DFT results

compound & space group & theory & volume-normalized absorption cross section of a small nanosphere in water (400–700 nm) [μm²/μm³] & volume-normalized absorption cross section of a small nanosphere in water (700–1350 nm) [μm²/μm³] \\
\hline
Ag2HgSnTe4 & I-42m & r²SCAN+rVV10 & 9.3 & 4.6 \\